bilayer of GaSe-type Ga2SSe (Se-Ga-Ga-S from the bottom) on HfS2 midway between AbC AccA and AbC BaaB stacking, stacking sequence read from the bottom up, capital letters denote anions, lattice-matched by strain by optB86b-vdW (remark: not checked against measurements; sensitive to the choice of valence shells) → energy relative to AbC AccA stacking 18.98 meV per unit cell, distance from the top atomic plane of the lower layer to the bottom atomic plane of the upper layer 3.223 angstrom